Computed values

* trigonal LaRhTe (P3m1): r2SCAN meta-GGA calculated density 8.15 g/cm^3, ΔE vs. competing phases 25 meV atom⁻¹, cohesive energy 5.15 eV per atom, DOS at EF 0.077 per eV per atom
* orthorhombic LiCN (lithium cyanide) (Pnma): GGA-PBE calculated density 1.00 g/cm^3, ΔE vs. competing phases 302 meV atom⁻¹, cohesive energy 5.18 eV per atom; vs lab value: density 1.0755 g/cm³ (orthorhombic)